Computed values

- monoclinic BaSi(PO4)2 (C2/m): HSE06 HSE06 Raman efficiency of the most intense line above 50 cm⁻¹ 28.6 10⁻⁹ per cm and steradian, HSE06 Raman efficiency summed over all non-longitudinal modes above 50 cm⁻¹ 103.2 10⁻⁹ per cm and steradian, integrated intensity of the strongest Raman mode normalized to the total spectral area, calculated with HSE06 28 %, highest zone-centre vibrational wavenumber from HSE06, excluding the LO shift 1233 cm^-1
- Y2SeS2 (Immm): HSE06 HSE06 Raman efficiency of the most intense line above 50 cm⁻¹ 291.0 10⁻⁹ per cm and steradian, HSE06 Raman efficiency summed over all non-longitudinal modes above 50 cm⁻¹ 899.0 10⁻⁹ per cm and steradian, integrated intensity of the strongest Raman mode normalized to the total spectral area, calculated with HSE06 32 %, highest zone-centre vibrational wavenumber from HSE06, excluding the LO shift 308 cm^-1